Simulation summary

With HSE06, we obtain for the NaRuPb₂O₆ (001) surface (P2₁/c) (4.0 Å film) an ionization potential of 6.07 eV.

Calculations on the Cs₂PdH₂ (001) surface (Pnnm) (13.6 Å film) with PBEsol yield an ionization potential of 3.07 eV.

With PBEsol, we obtain for the BaScIrO₆ (112̄0) surface (P312) (5.3 Å film) an ionization potential of 5.95 eV.

Calculations on an iron-for-molybdenum substitution (FeMo) (site 2 of 4) in a sheet of TiMo₄S₈Se₂ (1 in 8) with HSE06 (remark: doubtful) yield an ionization potential of 5.45 eV.